Relaxed structures from a DFT study of Mg on In's site next to Zn on In's site in In2O3 (Ia-3)

They can include metastable forms and reference structures, such as a clean host or a free molecule. Learned potentials proposed many of the starting structures, and made any amorphous part.

A periodic cell (In62MgO96Zn), relaxed in HSE06:
160
Lattice="-10.1395 0 10.1395 -10.1395 0 -10.1395 0 -10.1395 -10.1395" pbc="T T T"
O -8.965 -9.008 -16.763
O -11.728 -8.956 -16.332
In -10.196 -7.583 -15.533
In -7.614 -9.798 -15.213
O -13.657 -8.946 -14.075
O -9.028 -8.578 -14.018
O -11.224 -6.622 -13.984
O -6.262 -9.021 -13.651
In -14.868 -10.112 -12.698
In -9.798 -10.135 -12.67
In -12.688 -7.573 -12.724
In -7.612 -7.6 -12.693
In -10.498 -5.072 -12.684
O -11.336 -9.02 -11.704
O -8.947 -6.184 -11.712
O -3.958 -8.573 -11.36
O -6.182 -6.634 -11.362
O -14.097 -8.564 -11.328
O -11.253 -3.504 -11.322
O -8.561 -8.937 -11.247
O -11.717 -6.266 -11.246
In -10.154 -7.602 -10.497
In -2.514 -9.813 -10.17
In -7.627 -5.393 -10.178
In -12.669 -9.799 -10.144
In -12.675 -4.732 -10.137
In -15.209 -7.605 -9.786
In -5.064 -7.597 -9.823
In -10.14 -2.536 -9.792
O -16.774 -8.94 -9.012
O -6.621 -8.943 -8.986
O -1.103 -8.583 -8.95
O -9.039 -6.624 -8.955
O -13.645 -6.266 -9.01
O -3.515 -6.266 -8.964
O -8.575 -3.867 -9.027
O -11.7 -1.2 -9.026
O -11.235 -8.583 -8.932
O -14.094 -3.5 -8.945
O -14.004 -9.036 -8.554
O -3.843 -9.043 -8.644
O -16.414 -6.173 -8.552
O -6.282 -6.149 -8.649
O -11.336 -3.96 -8.564
O -8.941 -1.109 -8.567
In -17.763 -7.6 -7.596
In -12.66 -7.608 -7.604
In -2.535 -7.64 -7.611
In -7.59 -7.543 -7.649
In -14.867 -5.061 -7.603
In -9.794 -5.059 -7.603
In -4.774 -5.063 -7.626
In -12.661 -2.542 -7.599
In -7.611 -2.527 -7.595
In -10.482 -0.003 -7.598
O -8.795 -9.01 -6.611
O -11.32 -6.193 -6.628
O -1.334 -6.198 -6.594
O -6.289 -3.961 -6.642
O -16.404 -3.892 -6.637
O -14 -1.122 -6.645
O -5.657 -8.135 -6.469
O -4.561 -7.144 -6.455
O -16.333 -8.572 -6.268
O -14.084 -6.641 -6.266
O -9.025 -3.513 -6.254
O -11.256 -1.563 -6.255
O -11.637 -8.959 -6.184
O -8.555 -6.268 -6.196
O -18.764 -6.247 -6.18
O -3.532 -4.052 -6.186
O -13.647 -3.88 -6.184
O -6.624 -1.198 -6.181
In -10.114 -7.592 -5.406
In -5.049 -2.591 -5.415
In -15.2 -2.513 -5.416
In -12.671 -5.414 -5.07
In -17.758 -4.713 -5.075
In -7.653 -9.838 -4.976
In -7.594 -4.745 -5.045
In -12.685 -0.325 -5.045
Zn -2.472 -5.319 -4.94
In -15.211 -7.607 -4.735
In -10.139 -2.535 -4.72
Mg -5.041 -7.578 -4.504
O -13.636 -8.949 -3.98
O -16.777 -6.254 -3.979
O -9.056 -8.585 -3.855
O -11.249 -6.633 -3.872
O -6.637 -6.275 -3.938
O -11.71 -3.877 -3.95
O -1.561 -3.854 -3.943
O -16.328 -3.486 -3.89
O -6.184 -3.504 -3.876
O -14.095 -1.572 -3.878
O -3.953 -1.578 -3.887
O -8.572 -1.197 -3.948
O -6.272 -9.008 -3.606
O -3.851 -6.173 -3.622
O -14.016 -6.187 -3.512
O -19.075 -3.963 -3.495
O -8.951 -3.956 -3.496
O -11.332 -1.119 -3.496
In -15.552 -5.063 -2.554
In -5.374 -5.1 -2.581
In -4.727 -0.009 -2.554
In -12.677 -7.604 -2.547
In -7.595 -7.59 -2.545
In -10.488 -5.066 -2.524
In -2.537 -2.552 -2.541
In -17.747 -2.542 -2.524
In -12.675 -2.532 -2.532
In -7.603 -2.542 -2.532
O -11.335 -9.013 -1.566
O -8.954 -6.184 -1.555
O -14.018 -3.957 -1.568
O -3.875 -3.971 -1.566
O -16.405 -1.092 -1.584
O -6.263 -1.113 -1.566
O -6.181 -6.638 -1.185
O -11.262 -3.506 -1.186
O -19.16 -1.562 -1.183
O -9.023 -1.563 -1.183
O -8.566 -8.94 -1.122
O -11.726 -6.267 -1.105
O -16.768 -3.864 -1.126
O -6.631 -3.884 -1.125
O -13.645 -1.189 -1.123
O -3.506 -1.203 -1.129
In -5.072 -2.555 -0.36
In -15.203 -2.517 -0.353
In -10.135 -7.598 -0.34
In -7.606 -5.402 0.005
In -12.687 -4.73 0.005
In -17.738 -0.334 0.003
In -7.601 -0.337 -0.005
In -10.146 -2.535 0.348
O -8.591 -3.869 1.128
O -11.705 -1.208 1.131
O -9.039 -6.624 1.208
O -14.102 -3.506 1.187
O -16.324 -1.564 1.189
O -6.184 -1.57 1.185
O -11.344 -3.971 1.567
O -8.937 -1.095 1.577
In -7.613 -2.515 2.53
In -15.548 -0.012 2.544
In -10.462 -0.003 2.541
In -5.339 -0.016 2.466
In -9.855 -5.089 2.564
In -12.675 -2.595 2.565
O -14.007 -1.171 3.506
O -9.024 -3.485 3.874
O -11.254 -1.581 3.876
O -6.592 -1.031 3.932
In -12.664 -0.356 5.066
In -10.164 -2.561 5.427
O -8.598 -1.229 6.203
O -11.34 -1.102 6.643
In -9.813 -0.009 7.631

A periodic cell (In62MgO96Zn, charge -2), relaxed in HSE06:
160
Lattice="-10.1395 0 10.1395 -10.1395 0 -10.1395 0 -10.1395 -10.1395" pbc="T T T"
In -10.522 -10.098 -17.753
O -8.938 -9.028 -16.782
O -11.724 -8.947 -16.335
In -10.183 -7.618 -15.587
In -7.613 -9.792 -15.214
O -13.649 -8.947 -14.079
O -9.029 -8.569 -14.023
O -11.254 -6.646 -14.005
O -6.265 -9.027 -13.644
In -4.716 -10.132 -12.666
In -12.681 -7.601 -12.676
In -7.601 -7.602 -12.674
In -10.491 -5.073 -12.683
O -11.334 -9.018 -11.706
O -8.948 -6.184 -11.706
O -8.577 -8.943 -11.259
O -14.095 -8.564 -11.326
O -3.961 -8.569 -11.339
O -6.18 -6.642 -11.326
O -11.254 -3.501 -11.331
O -11.708 -6.26 -11.249
In -10.14 -7.602 -10.488
In -12.676 -9.791 -10.141
In -2.548 -9.759 -10.097
In -7.593 -5.421 -10.134
In -12.673 -4.72 -10.139
In -15.212 -7.603 -9.791
In -5.001 -7.562 -9.757
In -10.144 -2.524 -9.786
O -16.775 -8.942 -9.022
O -6.639 -8.939 -9.03
O -13.64 -6.26 -9.024
O -3.472 -6.257 -9.018
O -8.578 -3.876 -9.024
O -11.718 -1.203 -9.025
O -11.256 -8.563 -8.947
O -1.131 -8.558 -8.937
O -9.032 -6.636 -8.946
O -14.094 -3.503 -8.946
O -14.018 -9.019 -8.569
O -3.869 -9.013 -8.554
O -16.396 -6.185 -8.571
O -6.278 -6.177 -8.562
O -11.335 -3.959 -8.571
O -8.957 -1.11 -8.566
In -5.39 -10.12 -7.618
In -17.751 -7.599 -7.6
In -12.673 -7.604 -7.605
In -7.598 -7.607 -7.612
Mg -2.538 -7.578 -7.627
In -14.864 -5.067 -7.602
In -9.791 -5.07 -7.604
In -4.66 -5.098 -7.633
In -12.672 -2.532 -7.597
In -7.597 -2.539 -7.607
O -8.953 -9.024 -6.638
O -11.333 -6.185 -6.642
O -1.198 -6.209 -6.646
O -16.4 -3.952 -6.636
O -6.251 -3.965 -6.641
O -14.019 -1.128 -6.631
O -16.32 -8.572 -6.263
O -6.199 -8.578 -6.26
O -3.941 -6.653 -6.267
O -14.093 -6.64 -6.267
O -9.021 -3.506 -6.263
O -11.251 -1.578 -6.266
O -11.708 -8.945 -6.188
O -18.71 -6.265 -6.184
O -8.574 -6.267 -6.186
O -13.644 -3.884 -6.187
O -3.487 -3.869 -6.171
O -6.635 -1.196 -6.182
In -10.141 -7.604 -5.412
In -5.057 -2.553 -5.429
In -15.208 -2.529 -5.409
In -7.602 -9.796 -5.07
In -2.527 -5.45 -5.114
In -12.67 -5.417 -5.065
In -17.748 -4.73 -5.072
In -7.597 -4.725 -5.074
In -12.663 -0.327 -5.076
In -5.053 -7.594 -4.751
In -15.205 -7.607 -4.72
In -10.149 -2.542 -4.719
O -13.637 -8.944 -3.954
O -6.638 -6.264 -3.953
O -11.711 -3.878 -3.966
O -1.571 -3.887 -3.956
O -8.573 -1.197 -3.957
O -9.024 -8.576 -3.877
O -11.254 -6.635 -3.882
O -16.77 -6.26 -3.948
O -16.332 -3.503 -3.88
O -6.182 -3.5 -3.874
O -14.086 -1.566 -3.875
O -3.957 -1.568 -3.876
O -6.263 -9.018 -3.503
O -14.018 -6.189 -3.515
O -3.874 -6.181 -3.492
O -19.088 -3.954 -3.5
O -8.948 -3.961 -3.503
O -11.336 -1.118 -3.498
In -9.803 -10.134 -2.526
In -12.673 -7.581 -2.508
In -7.611 -7.603 -2.53
In -15.535 -5.065 -2.514
In -10.512 -5.056 -2.49
In -5.413 -5.071 -2.538
In -12.678 -2.562 -2.5
In -17.742 -2.535 -2.53
In -7.612 -2.538 -2.532
In -2.535 -2.534 -2.537
In -14.866 -0.006 -2.536
In -9.798 -0.002 -2.539
O -11.344 -9.032 -1.57
O -8.942 -6.184 -1.563
O -3.875 -3.95 -1.563
O -14.026 -3.949 -1.566
O -16.403 -1.121 -1.563
O -6.262 -1.114 -1.57
O -6.184 -6.634 -1.19
O -11.243 -3.488 -1.215
O -19.17 -1.567 -1.193
O -9.017 -1.56 -1.188
O -8.58 -8.942 -1.11
O -11.714 -6.249 -1.113
O -16.794 -3.876 -1.111
O -6.631 -3.876 -1.116
O -13.648 -1.176 -1.114
O -3.496 -1.187 -1.109
In -10.185 -7.584 -0.321
In -15.179 -2.567 -0.331
In -5.066 -2.525 -0.346
In -7.613 -5.414 0.002
Zn -12.691 -4.807 0.033
In -17.749 -0.344 0.002
In -7.606 -0.341 0.006
In -10.17 -2.567 0.334
O -8.563 -3.879 1.118
O -11.706 -1.173 1.114
O -9.013 -6.635 1.195
O -14.109 -3.49 1.215
O -16.334 -1.56 1.188
O -6.183 -1.566 1.193
O -11.327 -3.942 1.557
O -8.951 -1.122 1.563
In -9.841 -5.079 2.53
In -12.675 -2.565 2.497
In -7.61 -2.536 2.531
In -15.555 -0.006 2.534
In -10.487 -0.009 2.532
O -14.014 -1.114 3.499
O -9.022 -3.503 3.88
O -11.26 -1.567 3.873
O -6.635 -1.191 3.948
In -12.68 -0.349 5.062
In -10.147 -2.541 5.409
O -8.576 -1.193 6.188
O -11.333 -1.12 6.632

A periodic cell (In62MgO96Zn), relaxed in DD-r2SCAN (23.2% exact exchange):
160
Lattice="-10.079 0 10.079 -10.079 0 -10.079 0 -10.079 -10.079" pbc="T T T"
O -8.911 -8.959 -16.663
O -11.659 -8.902 -16.232
In -10.136 -7.541 -15.438
In -7.569 -9.742 -15.121
O -13.577 -8.892 -13.996
O -8.978 -8.529 -13.932
O -11.155 -6.586 -13.897
O -6.228 -8.971 -13.568
In -14.781 -10.052 -12.621
In -9.742 -10.076 -12.594
In -7.569 -7.556 -12.616
In -12.614 -7.529 -12.648
In -10.438 -5.043 -12.609
O -11.272 -8.97 -11.634
O -8.894 -6.145 -11.642
O -14.016 -8.512 -11.262
O -3.938 -8.523 -11.292
O -6.144 -6.596 -11.294
O -11.186 -3.484 -11.257
O -8.511 -8.882 -11.176
O -11.651 -6.232 -11.176
In -10.096 -7.557 -10.434
In -2.501 -9.756 -10.108
In -12.595 -9.742 -10.081
In -7.583 -5.362 -10.116
In -12.601 -4.705 -10.076
In -5.035 -7.553 -9.763
In -15.119 -7.56 -9.727
In -10.081 -2.522 -9.734
O -16.676 -8.886 -8.96
O -13.565 -6.232 -8.957
O -8.525 -3.843 -8.975
O -11.633 -1.196 -8.973
O -6.584 -8.89 -8.933
O -11.166 -8.532 -8.876
O -1.097 -8.532 -8.893
O -8.99 -6.586 -8.899
O -3.495 -6.232 -8.911
O -14.014 -3.48 -8.888
O -3.821 -8.991 -8.589
O -6.248 -6.113 -8.593
O -13.919 -8.985 -8.501
O -16.32 -6.136 -8.5
O -11.272 -3.94 -8.513
O -8.888 -1.102 -8.515
In -12.586 -7.564 -7.557
In -2.523 -7.595 -7.561
In -7.547 -7.5 -7.602
In -14.781 -5.033 -7.555
In -9.738 -5.031 -7.557
In -4.746 -5.036 -7.577
In -12.588 -2.528 -7.553
In -10.421 -0.005 -7.552
In -17.659 -7.557 -7.549
In -7.566 -2.514 -7.549
O -8.744 -8.961 -6.573
O -11.256 -6.153 -6.588
O -1.333 -6.156 -6.551
O -16.31 -3.874 -6.596
O -6.255 -3.942 -6.602
O -13.915 -1.113 -6.604
O -5.63 -8.096 -6.426
O -4.535 -7.102 -6.419
O -16.233 -8.522 -6.231
O -14.004 -6.602 -6.229
O -8.506 -6.234 -6.156
O -8.976 -3.493 -6.218
O -11.187 -1.556 -6.219
O -11.571 -8.904 -6.142
O -18.654 -6.214 -6.139
O -3.511 -4.028 -6.146
O -13.567 -3.855 -6.143
O -6.585 -1.196 -6.139
In -10.056 -7.547 -5.372
In -5.019 -2.578 -5.381
In -15.112 -2.499 -5.382
In -12.597 -5.381 -5.038
In -17.653 -4.688 -5.044
In -7.551 -4.719 -5.015
In -12.61 -0.325 -5.015
In -7.606 -9.778 -4.948
Zn -2.458 -5.292 -4.916
In -15.122 -7.563 -4.705
In -10.08 -2.522 -4.691
Mg -5.012 -7.534 -4.478
O -13.555 -8.895 -3.957
O -16.678 -6.22 -3.957
O -6.599 -6.242 -3.918
O -11.642 -3.853 -3.928
O -1.555 -3.834 -3.924
O -16.23 -3.467 -3.864
O -14.015 -1.564 -3.851
O -3.934 -1.57 -3.861
O -8.522 -1.194 -3.926
O -9.004 -8.535 -3.83
O -11.18 -6.595 -3.846
O -6.147 -3.484 -3.849
O -6.236 -8.959 -3.58
O -3.826 -6.133 -3.603
O -13.932 -6.148 -3.489
O -18.961 -3.943 -3.473
O -8.897 -3.937 -3.474
O -11.268 -1.111 -3.474
In -5.343 -5.071 -2.566
In -12.602 -7.561 -2.531
In -7.551 -7.547 -2.529
In -15.46 -5.034 -2.537
In -10.427 -5.037 -2.508
In -17.642 -2.527 -2.508
In -12.601 -2.518 -2.516
In -7.559 -2.529 -2.516
In -2.525 -2.54 -2.527
In -4.701 -0.011 -2.537
O -11.27 -8.963 -1.557
O -3.851 -3.952 -1.556
O -13.934 -3.938 -1.557
O -16.311 -1.084 -1.574
O -6.229 -1.104 -1.556
O -8.899 -6.146 -1.545
O -6.142 -6.6 -1.179
O -11.194 -3.486 -1.179
O -19.05 -1.554 -1.178
O -8.974 -1.555 -1.178
O -8.515 -8.886 -1.112
O -11.658 -6.234 -1.094
O -6.593 -3.86 -1.115
O -16.669 -3.84 -1.115
O -13.565 -1.185 -1.112
O -3.486 -1.199 -1.119
In -5.043 -2.541 -0.357
In -10.076 -7.554 -0.336
In -15.114 -2.504 -0.349
In -7.562 -5.371 0.007
In -12.613 -4.704 0.006
In -17.634 -0.333 0.005
In -7.557 -0.336 -0.004
In -10.087 -2.521 0.347
O -8.54 -3.846 1.12
O -11.638 -1.203 1.124
O -8.991 -6.586 1.205
O -14.022 -3.486 1.184
O -16.226 -1.557 1.185
O -6.146 -1.563 1.181
O -11.279 -3.952 1.559
O -8.882 -1.088 1.567
In -7.569 -2.502 2.517
In -15.455 -0.014 2.53
In -10.399 -0.004 2.528
In -5.309 -0.018 2.453
In -9.8 -5.06 2.552
In -12.599 -2.581 2.551
O -13.922 -1.163 3.486
O -8.975 -3.466 3.849
O -11.184 -1.572 3.851
O -6.554 -1.031 3.911
In -12.591 -0.354 5.036
In -10.104 -2.548 5.395
O -8.547 -1.224 6.162
O -11.277 -1.095 6.604
In -9.756 -0.011 7.585

A periodic cell (In62MgO96Zn, charge -2), relaxed in DD-r2SCAN (23.2% exact exchange):
160
Lattice="-10.079 0 10.079 -10.079 0 -10.079 0 -10.079 -10.079" pbc="T T T"
In -10.458 -10.038 -17.647
O -8.882 -8.979 -16.682
O -11.655 -8.892 -16.234
In -10.122 -7.573 -15.494
In -7.568 -9.735 -15.123
O -13.568 -8.892 -13.997
O -8.978 -8.518 -13.937
O -11.183 -6.607 -13.919
O -6.23 -8.977 -13.563
In -4.688 -10.071 -12.59
In -12.604 -7.556 -12.6
In -7.556 -7.558 -12.597
In -10.427 -5.044 -12.607
O -11.269 -8.968 -11.635
O -8.893 -6.144 -11.636
O -14.014 -8.513 -11.26
O -3.942 -8.518 -11.273
O -6.141 -6.604 -11.259
O -11.184 -3.481 -11.265
O -8.526 -8.888 -11.188
O -11.639 -6.225 -11.179
In -10.079 -7.557 -10.424
In -12.601 -9.734 -10.08
In -7.548 -5.388 -10.073
In -12.598 -4.693 -10.078
In -2.532 -9.701 -10.037
In -15.122 -7.558 -9.733
In -4.971 -7.516 -9.699
In -10.084 -2.509 -9.728
O -16.675 -8.887 -8.971
O -6.598 -8.882 -8.978
O -13.559 -6.225 -8.973
O -3.449 -6.219 -8.969
O -8.527 -3.851 -8.973
O -11.649 -1.198 -8.974
O -11.186 -8.512 -8.89
O -1.121 -8.507 -8.881
O -8.981 -6.597 -8.89
O -14.013 -3.482 -8.89
O -13.932 -8.968 -8.517
O -3.843 -8.961 -8.501
O -16.301 -6.146 -8.519
O -6.242 -6.137 -8.51
O -11.27 -3.939 -8.519
O -8.902 -1.102 -8.513
In -5.357 -10.06 -7.57
In -17.645 -7.555 -7.555
In -12.598 -7.559 -7.559
In -7.553 -7.561 -7.565
Mg -2.522 -7.532 -7.582
In -4.631 -5.067 -7.588
In -14.777 -5.037 -7.557
In -9.733 -5.039 -7.558
In -12.597 -2.517 -7.552
In -7.551 -2.525 -7.561
O -8.898 -8.973 -6.598
O -1.193 -6.169 -6.606
O -11.268 -6.145 -6.602
O -16.305 -3.932 -6.596
O -6.215 -3.945 -6.602
O -13.934 -1.12 -6.59
O -16.219 -8.522 -6.228
O -6.16 -8.528 -6.224
O -14.012 -6.601 -6.232
O -3.92 -6.613 -6.232
O -8.969 -3.485 -6.228
O -11.181 -1.569 -6.231
O -11.639 -8.89 -6.148
O -18.598 -6.231 -6.144
O -8.523 -6.232 -6.145
O -13.563 -3.859 -6.148
O -3.465 -3.843 -6.13
O -6.595 -1.192 -6.142
In -10.081 -7.559 -5.378
In -15.118 -2.516 -5.375
In -5.027 -2.537 -5.395
In -2.512 -5.418 -5.082
In -7.557 -9.739 -5.039
In -12.595 -5.384 -5.035
In -17.643 -4.704 -5.041
In -7.551 -4.698 -5.044
In -12.589 -0.325 -5.045
In -15.115 -7.562 -4.693
In -5.023 -7.55 -4.723
In -10.089 -2.527 -4.692
O -13.555 -8.888 -3.932
O -8.974 -8.525 -3.851
O -11.185 -6.596 -3.855
O -16.67 -6.226 -3.927
O -6.598 -6.23 -3.932
O -11.642 -3.852 -3.946
O -1.562 -3.863 -3.934
O -16.231 -3.484 -3.853
O -8.522 -1.192 -3.935
O -6.143 -3.479 -3.848
O -14.006 -1.558 -3.849
O -3.937 -1.558 -3.85
O -6.228 -8.968 -3.481
O -13.933 -6.149 -3.494
O -3.848 -6.142 -3.471
O -18.972 -3.934 -3.479
O -8.893 -3.941 -3.482
O -11.271 -1.108 -3.477
In -9.747 -10.073 -2.511
In -7.566 -7.558 -2.514
In -12.599 -7.534 -2.491
In -15.441 -5.036 -2.497
In -10.449 -5.026 -2.476
In -5.38 -5.041 -2.523
In -17.637 -2.521 -2.515
In -12.603 -2.547 -2.485
In -7.567 -2.524 -2.516
In -2.52 -2.519 -2.522
In -14.778 -0.006 -2.519
In -9.741 -0.002 -2.524
O -11.28 -8.98 -1.56
O -8.887 -6.144 -1.554
O -13.936 -3.932 -1.552
O -3.85 -3.93 -1.554
O -16.308 -1.111 -1.553
O -6.227 -1.105 -1.561
O -6.144 -6.595 -1.186
O -11.171 -3.465 -1.211
O -19.059 -1.558 -1.188
O -8.965 -1.55 -1.182
O -8.53 -8.886 -1.1
O -11.646 -6.21 -1.103
O -16.693 -3.851 -1.102
O -6.591 -3.851 -1.106
O -13.567 -1.171 -1.104
O -3.475 -1.182 -1.099
In -10.125 -7.537 -0.318
In -15.088 -2.552 -0.328
In -5.036 -2.509 -0.342
In -7.567 -5.381 0.002
Zn -12.613 -4.775 0.032
In -17.644 -0.341 0.002
In -7.56 -0.338 0.006
In -10.109 -2.551 0.331
O -8.512 -3.853 1.109
O -11.635 -1.168 1.105
O -8.961 -6.596 1.19
O -14.028 -3.467 1.212
O -16.235 -1.551 1.183
O -6.143 -1.557 1.189
O -11.264 -3.923 1.544
O -8.895 -1.112 1.555
In -9.784 -5.049 2.512
In -12.599 -2.55 2.483
In -7.565 -2.521 2.517
In -15.461 -0.007 2.519
In -10.424 -0.009 2.517
O -13.927 -1.104 3.478
O -11.19 -1.558 3.848
O -8.972 -3.484 3.854
O -6.596 -1.187 3.928
In -12.605 -0.347 5.033
In -10.087 -2.527 5.376
O -8.526 -1.188 6.149
O -11.268 -1.11 6.593

A periodic cell (In62MgO96Zn), relaxed in r2SCAN:
160
Lattice="-10.1569 0 10.1569 -10.1569 0 -10.1569 0 -10.1569 -10.1569" pbc="T T T"
O -8.982 -9.026 -16.792
O -11.751 -8.971 -16.358
In -10.216 -7.598 -15.558
In -7.628 -9.817 -15.238
O -13.687 -8.957 -14.107
O -9.047 -8.593 -14.041
O -11.249 -6.633 -14.011
O -6.275 -9.039 -13.671
In -9.817 -10.154 -12.691
In -14.897 -10.13 -12.719
In -12.713 -7.587 -12.747
In -7.628 -7.614 -12.714
In -10.521 -5.082 -12.706
O -11.36 -9.036 -11.727
O -8.966 -6.195 -11.734
O -3.966 -8.588 -11.378
O -6.194 -6.648 -11.381
O -8.577 -8.953 -11.265
O -14.123 -8.577 -11.349
O -11.743 -6.279 -11.265
O -11.273 -3.51 -11.342
In -10.174 -7.616 -10.516
In -12.692 -9.817 -10.16
In -2.52 -9.83 -10.186
In -7.642 -5.405 -10.195
In -12.698 -4.741 -10.153
In -15.236 -7.619 -9.802
In -5.074 -7.611 -9.839
In -10.159 -2.541 -9.807
O -16.806 -8.957 -9.027
O -6.636 -8.96 -9.003
O -1.107 -8.596 -8.963
O -9.057 -6.639 -8.97
O -13.668 -6.279 -9.025
O -3.519 -6.279 -8.982
O -8.589 -3.874 -9.042
O -14.12 -3.506 -8.958
O -11.724 -1.203 -9.041
O -11.255 -8.598 -8.947
O -3.851 -9.059 -8.655
O -6.294 -6.162 -8.66
O -14.029 -9.054 -8.567
O -16.444 -6.185 -8.565
O -11.357 -3.969 -8.577
O -8.958 -1.112 -8.579
In -7.604 -7.559 -7.66
In -2.544 -7.651 -7.618
In -17.795 -7.615 -7.608
In -12.684 -7.623 -7.615
In -14.894 -5.071 -7.614
In -9.811 -5.07 -7.616
In -4.78 -5.078 -7.634
In -12.685 -2.547 -7.611
In -7.624 -2.534 -7.606
In -10.503 -0.004 -7.61
O -6.3 -3.972 -6.653
O -14.025 -1.122 -6.656
O -8.817 -9.029 -6.625
O -11.341 -6.203 -6.641
O -1.343 -6.2 -6.598
O -16.434 -3.902 -6.649
O -5.68 -8.165 -6.47
O -4.56 -7.146 -6.462
O -16.361 -8.587 -6.278
O -14.111 -6.655 -6.276
O -9.042 -3.52 -6.264
O -11.276 -1.568 -6.264
O -11.662 -8.974 -6.191
O -18.797 -6.261 -6.188
O -8.569 -6.281 -6.205
O -3.531 -4.066 -6.188
O -13.671 -3.886 -6.191
O -6.636 -1.204 -6.187
In -10.133 -7.606 -5.415
In -5.057 -2.6 -5.423
In -15.229 -2.518 -5.424
In -12.694 -5.424 -5.077
In -7.608 -4.755 -5.052
In -17.79 -4.723 -5.083
In -12.709 -0.326 -5.052
In -7.665 -9.852 -4.986
Zn -2.477 -5.335 -4.952
In -15.239 -7.621 -4.741
In -10.158 -2.541 -4.727
Mg -5.051 -7.592 -4.517
O -13.66 -8.966 -3.986
O -16.809 -6.267 -3.986
O -6.644 -6.293 -3.952
O -11.733 -3.884 -3.957
O -1.572 -3.867 -3.955
O -8.587 -1.201 -3.955
O -9.072 -8.599 -3.861
O -11.268 -6.647 -3.878
O -16.357 -3.492 -3.894
O -6.195 -3.511 -3.879
O -14.122 -1.576 -3.881
O -3.963 -1.584 -3.892
O -6.28 -9.023 -3.609
O -3.856 -6.181 -3.638
O -14.041 -6.197 -3.515
O -19.11 -3.973 -3.499
O -8.967 -3.966 -3.5
O -11.354 -1.121 -3.5
In -12.699 -7.619 -2.551
In -15.581 -5.073 -2.557
In -5.382 -5.11 -2.587
In -4.736 -0.011 -2.557
In -7.608 -7.605 -2.55
In -10.508 -5.076 -2.527
In -2.543 -2.559 -2.546
In -17.779 -2.547 -2.527
In -12.699 -2.538 -2.535
In -7.617 -2.548 -2.535
O -11.355 -9.031 -1.57
O -8.968 -6.195 -1.559
O -14.043 -3.966 -1.57
O -3.881 -3.981 -1.569
O -16.435 -1.094 -1.586
O -6.276 -1.115 -1.569
O -6.19 -6.651 -1.188
O -11.282 -3.512 -1.187
O -19.196 -1.568 -1.185
O -9.041 -1.569 -1.186
O -8.58 -8.956 -1.122
O -11.748 -6.281 -1.105
O -16.799 -3.872 -1.125
O -6.644 -3.892 -1.126
O -13.669 -1.192 -1.122
O -3.511 -1.207 -1.129
In -5.081 -2.561 -0.36
In -15.231 -2.524 -0.351
In -10.153 -7.613 -0.339
In -7.62 -5.412 0.006
In -12.711 -4.74 0.005
In -17.77 -0.336 0.005
In -7.616 -0.339 -0.005
In -10.165 -2.541 0.35
O -8.605 -3.877 1.131
O -11.73 -1.212 1.134
O -9.058 -6.638 1.212
O -14.129 -3.514 1.194
O -16.353 -1.57 1.194
O -6.195 -1.576 1.189
O -11.365 -3.981 1.57
O -8.953 -1.098 1.579
In -7.628 -2.52 2.537
In -10.481 -0.005 2.547
In -5.35 -0.016 2.472
In -9.875 -5.098 2.571
In -12.696 -2.604 2.573
In -15.575 -0.015 2.55
O -14.031 -1.176 3.512
O -9.043 -3.491 3.881
O -11.272 -1.586 3.883
O -6.607 -1.038 3.941
In -12.688 -0.358 5.075
In -10.183 -2.568 5.438
O -8.612 -1.233 6.212
O -11.362 -1.106 6.656
In -9.83 -0.012 7.644
